First-principles data

F4LuRb [P21/c]
functional: HSE06, on the structure from r2SCAN
high-frequency dielectric constant (HSE06): 2.10